We ran DFT-r2SCAN on Cr5Pb (Cmmm) (remark: doubtful: it relaxed to a cell whose proportions differ from the given one's by over 8%) and found that its lowest zone-centre optic mode frequency (negative when imaginary) is 83.58 cm-1.